DFT results

Task: estimate the optB88-vdW//r²SCAN+rVV10 result for the reaction [C4H10N]* + HfCp(NMe2)3 → NMe2* + [C4H10N]Hf(C5H5)(NMe2)2 (HfCp(NMe2)3 = (cyclopentadienyl)tris(dimethylamido)hafnium) at a full inhibitor layer of butylamine (bound by BuNH2 → C4H10N* + ½ H2; 6.1 per nm²), less one molecule per cell, on bare W(110) (1.48 nm² cell) (remark: not checked against measurements; from a constrained structure, not a true saddle).
Answer: transition-state energy referenced to the reactants at infinite separation 7.46 eV and ΔE‡ (from the adsorbed state) 8.42 eV

Task: estimate the r²SCAN+rVV10 result for the reaction O-H* + Hf(NEtMe)4 → O-Hf(NEtMe)3* + HNEtMe (Hf(NEtMe)4 = tetrakis(ethylmethylamido)hafnium) at a full inhibitor layer of butylphosphonic acid (bound by BuPO3H2 + OH* → PC4H10O3* + H2O; 3.4 per nm²) on amorphous SiO2 surface bearing 4.1 OH groups per nm² (1.45 nm² supercell) (remark: not checked against measurements; from a constrained structure, not a true saddle; one patch of a glass that a learned potential made; the slab has a lower form).
Answer: transition-state energy referenced to the reactants at infinite separation 4.27 eV and ΔE‡ (from the adsorbed state) 5.23 eV

Task: estimate the r²SCAN+rVV10 result for the reaction [C2H3O2]* + Ru(EtCp)(NC4H4) → EtCp* + [C2H3O2]Ru(NC4H4) (Ru(EtCp)(NC4H4) = (ethylcyclopentadienyl)(pyrrolyl)ruthenium) at a full inhibitor layer of acetic acid (bound by AcOH + NH2* → C2H3O2* + NH3; 4.3 per nm²) on amorphous Si3N4 surface with 4.3 NH2 nm⁻² and 4.3 NH nm⁻² (1.16 nm² supercell) (remark: not checked against measurements; from a constrained structure, not a true saddle; its edge-sharing tetrahedra may be unusually reactive; one patch of a glass that a learned potential made; the slab has a lower form).
Answer: transition-state energy referenced to the reactants at infinite separation 4.70 eV and ΔE‡ (from the adsorbed state) 5.56 eV

Task: estimate the optB88-vdW//r²SCAN+rVV10 result for the reaction [C4H12NSi]* + Mo(CO)6 → [C4H12NSi]Mo(CO)5* + CO at a full inhibitor layer of bis(dimethylamino)dimethylsilane (bound by SiMe2(NMe2)2 + H* → SiC4H12N* + C2H7N; 1.8 per nm²) on amorphous Al2O3 surface bearing 7.2 OH groups per nm² (1.11 nm² supercell) (remark: not checked against measurements; an unconfirmed saddle; one patch of a glass that a learned potential made; the slab has a lower form).
Answer: transition-state energy referenced to the reactants at infinite separation 1.20 eV and ΔE‡ (from the adsorbed state) 1.91 eV

Task: estimate the r²SCAN+rVV10 result for the reaction [C4H10O3P]* + Ru(chd)(CO)3 → [C4H10O3P]Ru(chd)(CO)2* + CO (Ru(chd)(CO)3 = tricarbonyl(1,3-cyclohexadiene)ruthenium) at a full inhibitor layer of butylphosphonic acid (bound by BuPO3H2 → PC4H10O3* + ½ H2; 5.6 per nm²), less one molecule per cell, on bare TiN(100) slab (1.78 nm² supercell) (remark: not checked against measurements; from a constrained structure, not a true saddle).
Answer: transition-state energy referenced to the reactants at infinite separation 3.81 eV and ΔE‡ (from the adsorbed state) 4.40 eV

Q: What does r²SCAN+rVV10 give for the reaction [C2H2O2]H* + RuO4 → [C2H2O2]ORuO2(OH)* at a full inhibitor layer of acetic acid (bound by AcOH → C2H3O2* + ½ H2; 7.6 per nm²) on bare Ru(0001) surface (1.57 nm² supercell) (remark: not checked against measurements; from a constrained structure, not a true saddle)?
A: The transition-state energy referenced to the reactants at infinite separation is 0.18 eV.

Q: What does r²SCAN+rVV10 give for the reaction O-[C6H11]* + Ru(EtCp)2 → O-Ru(EtCp)* + [C6H11]EtCp (Ru(EtCp)2 = bis(ethylcyclopentadienyl)ruthenium) at a full inhibitor layer of 3-hexyne (bound by hexyne + H* → C6H11*; 2.5 per nm²) on amorphous HfO2 surface bearing 6.7 OH groups per nm² (1.19 nm² supercell) (remark: not checked against measurements; an unconfirmed saddle; one patch of a glass that a learned potential made)?
A: The transition-state energy referenced to the reactants at infinite separation is 2.87 eV and the ΔE‡ (from the adsorbed state) is 3.64 eV.

Task: estimate the optB88-vdW//r²SCAN+rVV10 result for the reaction [C6H5N]H* + RuO4 → [C6H5N]ORuO2(OH)* at a full inhibitor layer of aniline (bound by aniline → C6H6N* + ½ H2; 5.4 per nm²), less one molecule per cell, on bare Cu(111) surface (1.48 nm² supercell) (remark: not checked against measurements).
Answer: transition-state energy referenced to the reactants at infinite separation 0.21 eV and reaction energy with the products still adsorbed, referenced to the separated reactants -1.54 eV